Simulation summary

compound, symmetry, system, theory, result
ordered MgSe0.125Te0.875, #25, uniaxial [010] strain of +1.5%, r2SCAN0, computed smallest direct gap 3.974 eV
Cr-Pt-Ni compound CrPt4Ni3, #139, -, PBEsol+DMFT, largest lasting moment of a d shell in the paramagnet 2.652 μB; largest instantaneous moment of a d shell 3.123 μB